Compound	Symmetry	Case	measured	Functional	Result
BaMgPt2Ag2	#65	-	-	r²SCAN	crystal density 9.95 g/cm³; cohesive energy (E_coh) 3.93 eV/atom; N(E_F) 0.302 per eV per atom
HfZn2Ga2	#65	-	-	PBE	crystal density 9.05 g/cm³; signed distance to the hull of all other phases (positive above) 14 meV atom⁻¹; cohesive energy (E_coh) 3.06 eV/atom; N(E_F) 0.31 per eV per atom
PtSi2As2	#5	-	-	r2SCAN+rVV10	crystal density 7.35 g/cm³; signed distance to the hull of all other phases (positive above) 36 meV atom⁻¹; cohesive energy (E_coh) 4.75 eV/atom
RaSrHf2O6	#65	treated as non-magnetic	-	r²SCAN	crystal density 8.83 g/cm³; cohesive energy (E_coh) 6.90 eV/atom
Sr2LuSbO6	R-3	-	Sr2LuSbO6 (cubic, Fm-3m): density = 6.9 g/cm³	r²SCAN	crystal density 6.86 g/cm³; signed distance to the hull of all other phases (positive above) -78 meV atom⁻¹; cohesive energy (E_coh) 5.70 eV/atom
GaTeBr	#62	-	GaTeBr (phase not stated): density = 4.83 g/cm³	r2SCAN+D4	crystal density 4.75 g/cm³; signed distance to the hull of all other phases (positive above) 5 meV atom⁻¹
PaPtSi	#187	-	-	r²SCAN	crystal density 12.91 g/cm³; signed distance to the hull of all other phases (positive above) 6 meV atom⁻¹; cohesive energy (E_coh) 6.59 eV/atom; N(E_F) 0.95 per eV per atom
K2RuTaO6	#225	-	-	r²SCAN	crystal density 6.21 g/cm³; cohesive energy (E_coh) 5.46 eV/atom